InScY2N4 [P2/m] was studied in GGA-PBE, where its me* equals 0.28 m0.
Within GGA-PBEsol, BiCs2SbO4 [C2] (C2 atomic arrangement with 33% mixed pairs) is found to have a me* of 0.91 m0.
Within r²SCAN+D3(BJ)-ATM, HfMgSi2O7 [C2] ((010) in-plane biaxial strain of -1.2%) is found to have a me* of 0.79 m0.
Within r²SCAN+rVV10, Li2GeS3 (lithium metathiogermanate) [Cc] is found to have a me* of 1.12 m0.